## magnesia [#225], Rh dopant on a Mg site (RhMg), charge 0, spin 1/2, about D4h symmetry, nucleus: Mg with 6 O at 2.09 to 2.10 Å, 4.22 Å from the atom with the most spin, mean of 4 alike
r2SCAN on HSE06 geometries results
magnesium-25 quadrupole coupling constant eQV_zz/h: 1.25 MHz
N↑ − N↓ in the atom's Voronoi cell: 0.001 electrons